DFT results

compound; symmetry; functional; remark; net magnetization [Bohr magnetons per atom]
Ca4Cu5O10; Cmme; r²SCAN+U; -; 0.00
AlWO4; P-1; r²SCAN+U; -; 0.00
Ba2LaAgTi4O12; Amm2; r²SCANh; -; 0.00
LiTlMg6O8; Fm-3m; r²SCAN; -; 0.00
Y3InC2; Cmcm; r²SCAN; -; 0.00
Cu2CdSiTeSe3; Cm; r²SCAN+rVV10; -; 0.00
Ni5SnTe2; I4/mmm; r²SCAN+rVV10; the magnetic order is undecided; 0.00
Ca6La6ScGa12Hf6SbO48; R-3; r²SCANh; -; 0.00
Mg2IrTcO6; Pc; r²SCAN; -; 0.00
Th5Sn3B; P6_3/mcm; GGA-PBEsol; -; 0.00
K3Ag; C2/m; r²SCAN; -; 0.00
ordered In0.5Ga0.5As; Pna2_1; r²SCAN+rVV10; -; 0.00